DFT results

formula  symmetry  case  functional  remark  result
trigonal LiTaO2  P3m1  P3m1 chemical order, 25% hetero-pairs  SCAN  doubtful: it includes the strain energy of another functional's geometry  heat of formation -2.02 eV/atom
monoclinic Ni3CuSn3  Cm  -  MACE-MPA-0 (machine-learned potential)  -  compression modulus 95 GPa
tetragonal Ta4VFe5  P4/mmm  -  DFT (r2SCAN)  doubtful  density 12.45 g/cm³; average distance from each atom to its closest neighbor 2.620 Å; lattice parameter along the a axis 3.037 Å; lattice constant c 15.24 Å; average Fe-site bond length (first coordination sphere) 2.722 Å
rhombohedral Ti2Al3Ru3  R-3m  -  BEEF-vdW  -  computed band-gap energy 0.00 eV